When orthorhombic Al1 As2 Bi3 In4 [Imm2, No. 44] is calculated with HSE (remark: doubtful: it includes the strain energy of another functional's geometry), the formation energy is -0.15 eV per atom.
We ran PET-OMat-S (machine-learned potential) on rhombohedral Ag1 Ga1 Sr1 Zn1 [R3m, No. 160] and found that its formation energy is -0.27 eV per atom.